- Li2C2 (Immm): r2SCAN shifted to the HSE06 gap index of refraction along a at a wavelength of 589 nm 1.72, refractive index at 589 nm for light polarized along b 2.10, c-axis refractive index at 589 nm 1.78